Calculated properties

BaSrMg2Bi4 in I4mm, (100) surface, 4.6 Å film
functional: HSE
ionization energy: 4.28 eV

MgBa2B2S6 in C2/m, #12, (100) facet, 5.0 Å slab
functional: HSE
ionization energy: 4.80 eV

MnCr2TaO8 in Cmmm, (100) surface, 9.5 Å film
functional: HSE
remark: not the ground state
ionization energy: 6.67 eV

Sn2TiS6 in R-3, #148, atomically thin sheet, 2-layer stack
functional: LDA
remark: doubtful: the cells may differ in a second way, such as a distortion that only some of them made, so their differences needn't come from the stated change
ionization energy: 6.82 eV

ordered Ga0.5Al0.5Sb in I-42d, #122, (110) facet, 8.7 Å slab
functional: MS0
ionization energy: 4.92 eV

KLi2F3 in I4/mmm, (100) surface, 5.6 Å film
functional: GGA-PBEsol
ionization energy: 7.04 eV

ordered Hf0.5Zr0.5STe, atomically thin sheet
functional: HSE
ionization energy: 5.16 eV

GeO, Al substituting for Ge in a sheet, 25% Al
functional: SCAN+rVV10
remark: doubtful
ionization energy: 4.18 eV

KNO2 in P21/c, #14, (001) facet, 13.4 Å slab
functional: GGA-PBEsol
ionization energy: 5.12 eV

Tl4HgS2 in P-1, #2, (100) facet, 11.6 Å slab
functional: HISS+SOC
ionization energy: 4.96 eV

Ga3InN3As in Cm, #8, (010) facet, 8.7 Å slab
functional: r2SCAN+D4
ionization energy: 5.03 eV

CrMgRbBr6, (11-20) thin film, approximately 10 Å thick
functional: r²SCAN
ionization energy: 6.85 eV

NbCuO3 in P-1, #2, (010) facet, 13.5 Å slab
functional: r2SCAN+D3(BJ)-ATM
ionization energy: 5.36 eV

ScAsTe in Pnma, #62, (010) facet, 7.8 Å slab
functional: LDA
ionization energy: 4.78 eV

BiCdS2Cl in C2/m, #12, (100) facet, 12.7 Å slab
functional: HSE
ionization energy: 5.53 eV

CuNbTe2 in P21/m, #11, (010) facet, 3.8 Å slab
functional: HSE
ionization energy: 4.75 eV

ZnBeMgTe3 in P3m1, #156, (11-20) facet, 8.5 Å slab
functional: MS0
ionization energy: 5.67 eV

InGaSSe in Pmn21, (100) surface, 7.7 Å film
functional: HSE06+D3(BJ)
ionization energy: 6.19 eV

ZrS2I2 in P-1, sheet, 2 layers
functional: r2SCAN+D3(BJ)-ATM
ionization energy: 6.22 eV

ordered In0.2Al0.8As0.2Sb0.8 in R3m, #160, (11-20) facet, 6.5 Å slab
functional: GGA-PBEsol
ionization energy: 4.97 eV

Pt5Se9Te in Cm, sheet, 1 layer
functional: HSE06+D3(BJ)
remark: doubtful
ionization energy: 5.88 eV

SnIn2SrO6 in R-3, #148, (11-20) facet, 5.5 Å slab
functional: GGA-PBEsol
ionization energy: 6.30 eV

Sc2Te3 in C2/c, (010) surface, 12.2 Å film
functional: HSE
ionization energy: 5.54 eV

EuH2 in Pnma, #62, (010) facet, 7.3 Å slab
functional: mBEEF
ionization energy: 1.97 eV

ordered InAs0.2Sb0.8 in I-4, #82, (100) facet, 5.1 Å slab
functional: r²SCAN
ionization energy: 4.58 eV

beta-cristobalite-type GeO2 in I-42d, #122, (110) facet, 9.0 Å slab
functional: r²SCAN
ionization energy: 8.46 eV

Al2O3 in C2/c, #15, (110) facet, 9.3 Å slab
functional: GGA-PBEsol
ionization energy: 7.74 eV

Al2InP2As in Cm, #8, (010) facet, 10.0 Å slab
functional: HSE
ionization energy: 5.94 eV

InBi2S4I in C2/m, #12, (010) facet, 3.9 Å slab
functional: HISS+SOC
ionization energy: 7.11 eV

ZnTl2SiTe4 in I-42m, #121, (100) facet, 4.2 Å slab
functional: vdW-DF2
ionization energy: 5.46 eV

ZnSnS2, atomically thin sheet
functional: HSE
remark: doubtful
ionization energy: 6.39 eV

ordered AlP0.4As0.6 in C2, #5, (100) facet, 8.8 Å slab
functional: vdW-DF-cx
ionization energy: 5.03 eV